First-principles data

Within r2SCAN+SOC, the (111) Ga3Ti surface (Pm-3m) (film 6.8 angstroms in thickness) (remark: doubtful: it includes the strain energy of another functional's geometry) is found to have a surface energy of 0.68 J/m2.
the (110) full-Heusler AlMn2V surface (film 4.1 angstroms in thickness) was studied in r2SCAN (remark: doubtful: it includes the strain energy of another functional's geometry), where its surface energy equals 2.07 J/m2.
Within PBEsol, the (001) CdO surface (Fm-3m) (film 12.0 angstroms in thickness) (remark: doubtful: it includes the strain energy of another functional's geometry) is found to have a surface energy of 0.75 J/m2. Experimentally, CdO (Fm-3m) has a mean surface energy of 0.5 J/m² (rough surface enthalpy from heat of dissolution of powder, heat of solution calorimetry).
The (010) surface of LiCoF4 (P21/c) (4.8 Å film) was studied in PBE (remark: not the ground state), where its surface energy equals 0.28 J/m2.
The (010) surface of HfTiSi2 (Pmc21) (15.4 Å film) was studied in PBE, where its surface energy equals 2.36 J/m2.
Within PBEsol, the (100) Pt2GeSi surface (Pmn2_1) (film 7.3 angstroms in thickness) (remark: doubtful: it includes the strain energy of another functional's geometry) is found to have a surface energy of 1.49 J/m2.
the (110) NiS surface (Fm-3m) (film 13.2 angstroms in thickness) was studied in PBEsol, where its surface energy equals 0.92 J/m2.
Within PBE, the (11-20) ScInN2 surface (P3m1) (film 7.1 angstroms in thickness) (remark: doubtful: it includes the strain energy of another functional's geometry) is found to have a surface energy of 1.49 J/m2.
Within r2SCAN, the (010) WHfO4 surface (Cmmm) (film 7.0 angstroms in thickness) (remark: doubtful: it includes the strain energy of another functional's geometry) is found to have a surface energy of 0.92 J/m2.
Within PBEsol, the (001) surface of rock-salt ScP (Fm-3m) (10.6 Å film) (remark: doubtful: it includes the strain energy of another functional's geometry) is found to have a surface energy of 0.90 J/m2.
the (11-20) MoHfN2 surface (P-6m2) (film 8.8 angstroms in thickness) was studied in PBEsol, where its surface energy equals 2.39 J/m2.
The (010) surface of CrNb2CN2 (Imm2) (8.6 Å film) was studied in SevenNet-0 (machine-learned potential), where its surface energy equals 0.85 J/m2.
the (100) Nb4CN2 surface (I-4m2) (film 10.9 angstroms in thickness) was studied in PET-OMat-S (machine-learned potential), where its surface energy equals 1.47 J/m2.
the (100) Ta2O5 surface (Pmmn) (film 9.6 angstroms in thickness) was studied in PET-OMAD-S+D3(BJ) (machine-learned potential) (remark: doubtful), where its surface energy equals 1.10 J/m2.
Within PBEsol, the (110) CsCl-type CsH surface (Pm-3m) (film 5.4 angstroms in thickness) (remark: doubtful: it includes the strain energy of another functional's geometry) is found to have a surface energy of 0.17 J/m2.
Within rigid-ion Morse (force field), the (001) rutile GeO2 surface (P4_2/mnm) (film 5.8 angstroms in thickness) is found to have a surface energy of 1.75 J/m2.